Computed values

We ran PBE+D3(BJ) on a 2D sheet of ordered Zr$_{0.5}$Ti$_{0.5}$Te$_{2}$ [P2/m, #10] (2L) (remark: doubtful: the k-mesh, or the interpolation on it, may be too coarse) and found that its density of states N(E) averaged over approximately E$_{F}$ ± 0.2 eV is 0.342 states/eV per atom.
We ran LDA on a (11$\bar{2}$0)-oriented ClFTi surface [P6$_{3}$/mmc, #194] (slab thickness = 4.0 Å) and found that its density of states N(E) averaged over approximately E$_{F}$ ± 0.2 eV is 1.335 states/eV per atom, its spin polarization near E$_{F}$ is 74.76 % and its largest local spin magnetic moment μ$_{spin}$ is 0.736 μ_B.
We ran r2SCAN+rVV10+SOC on intermetallic AuCuSn$_{2}$ [P$\bar{3}$m1, #164] and found that its density of states N(E) averaged over approximately E$_{F}$ ± 0.2 eV is 0.299 states/eV per atom and its mean Fermi speed is 11.56 10⁵ m/s.
When the (010) surface of Ba2GeSi [Amm2] (10.0 Å film) is calculated with WC, the density of states N(E) averaged over approximately E$_{F}$ ± 0.2 eV is 0.751 states/eV per atom.
We ran GGA-PBEsol on a (110)-oriented CNV$_{2}$ surface [P4/mmm, #123] (slab thickness = 6.2 Å) and found that its density of states N(E) averaged over approximately E$_{F}$ ± 0.2 eV is 0.898 states/eV per atom.
We ran WC on a (11$\bar{2}$0)-oriented hexagonal tungsten mononitride surface [P$\bar{6}$m2, #187] (slab thickness = 11.5 Å) and found that its density of states N(E) averaged over approximately E$_{F}$ ± 0.2 eV is 0.508 states/eV per atom.
We ran GGA-PBEsol on a slab model of the (110) surface of intermetallic Au$_{5}$Ag (thickness ≈ 8 Å, indexed as {210} in the underlying cubic cell) and found that its density of states N(E) averaged over approximately E$_{F}$ ± 0.2 eV is 0.307 states/eV per atom.
We ran MS2 on the (100) surface plane of cerium rhodium phosphide (CeRh$_{2}$P$_{2}$) [P4/nmm, #129] (slab thickness = 6.2 Å) and found that its density of states N(E) averaged over approximately E$_{F}$ ± 0.2 eV is 1.140 states/eV per atom.